Computed values

a-InGaZnO (In:Ga:Zn = 1:2:1), O atom (bonded to 3 In and 1 Ga; 3.16 Å from the defect) at an O vacancy (charge 0; the missing O was bonded to 1 In and 2 Ga; nearest metals Ga at 1.5 Å, Ga at 1.8 Å, In at 2.9 Å, In at 2.9 Å and Zn at 3.2 Å) | DFT (r2SCAN) (remark: such values missed their lab check; a learned potential made the glass) | oxygen-17 quadrupolar coupling C_Q: 3.19 MHz | quadrupolar asymmetry parameter ηQ: 0.88
Ru(0001)/w-Al0.67Sc0.33N(0001)/Ru(0001) junction in short circuit, 8 cation planes thick, ordered alloy with zigzag chains of the rarer cation, hcp Ru strained to fit the film, abrupt single-domain model, with 1/3 N added for each outermost cation at its top interface, polarized away from the top interface | RPBE on r2SCAN+rVV10 geometries (remark: not checked against measurements; includes any change in the interface's reconstruction) | uncorrected reaction energy for N uptake by the stoichiometric interface from N2 at 0 K: 1.43 eV per N added
wurtzite GaN (space group P63mc), B on Ga's site next to Mn on Ga's site, charge +1, spin 3/2, about C1 symmetry, nucleus: Ga with 4 N at 1.93 to 2.00 Å, 3.11 Å from the atom with the most spin | DD-PBE0 on HSE06 geometries | CQ(⁶⁹Ga): 15.1 MHz | net spin within the atom's Voronoi cell: 0.009 electrons
NbSi2 (space group P6222), B migration by the interstitial mechanism | DFT (r2SCAN) (remark: not checked against measurements; by separate channels that join only at a higher energy) | classical (001) in-plane migration barrier (no ZPE): 2.24 eV | zero-point-corrected activation energy for migration in the (001) plane: 2.20 eV